Calculations on Pb4BiMg2Nb3O20 [Cm, #8] with HSE06 yield a calculated minimum vertical gap between the valence and conduction bands of 1.07 eV and a calculated SOC-corrected band gap of 1.11 eV.